Simulation summary

Compound; Symmetry; Method; E_form [eV per atom]
Ga₃AlSb₃As; #6; r2SCAN+SOC; -0.27